Computed values

When the Al<sub>0.625</sub>Ga<sub>0.375</sub>As<sub>0.8125</sub>P<sub>0.1875</sub>–Al<sub>x</sub>Ga<sub>1−x</sub>As (x = 0.0625) heterointerface on GaAs(110) is calculated with HSE06 with spin–orbit coupling, the electron barrier from Al<sub>0.625</sub>Ga<sub>0.375</sub>As<sub>0.8125</sub>P<sub>0.1875</sub> into Al<sub>0.0625</sub>Ga<sub>0.9375</sub>As is -0.189 eV, the hole barrier from Al<sub>0.625</sub>Ga<sub>0.375</sub>As<sub>0.8125</sub>P<sub>0.1875</sub> into Al<sub>0.0625</sub>Ga<sub>0.9375</sub>As is -0.389 eV, the theoretical band gap of Al<sub>0.625</sub>Ga<sub>0.375</sub>As<sub>0.8125</sub>P<sub>0.1875</sub> is 1.955 eV and the theoretical band gap of Al<sub>0.0625</sub>Ga<sub>0.9375</sub>As is 1.377 eV.